DFT results

tetragonal Lu₂Ge₂O₇ by MACE-MPA-0 (machine-learned potential) => polycrystalline shear modulus in the Voigt-Reuss-Hill approximation 64.23 GPa, Young's modulus E in the Hill approximation 167.9 GPa, elastic stiffness constant C11 260.8 GPa, elastic stiffness constant C12 85.81 GPa, elastic stiffness constant C13 86.05 GPa, elastic stiffness constant C33 264.8 GPa
SO₂ (space group #4) by GW (G0W0 from HSE06) => calculated energy gap 6.69 eV